Calculated properties

* NiPtFeMn [Pmm2]: PBE lattice parameter along the a axis 2.728 Å, unit cell dimension b 3.584 Å, unit-cell parameter c 5.398 Å, crystallographic density D_x 11.47 g/cc, average nearest-neighbor distance 2.600 Å, d_min(Mn–first shell) 2.596 Å
* ScInCu2O4 [P-3m1], at the lattice parameters of Cu2InAlO4: r2SCAN average nearest-neighbor distance 1.864 Å, average distance from the Sc site to its 6 nearest neighbors 2.054 Å
* Sn3GeSe4 [Pm], biaxial ε_∥ = -0.5%, (001) plane: optB88-vdW cell volume per atom 27.8 Å³ per atom
* Sn2PbBaO6 [Amm2]: GW (G0W0@PBE) calculated energy band gap 2.37 eV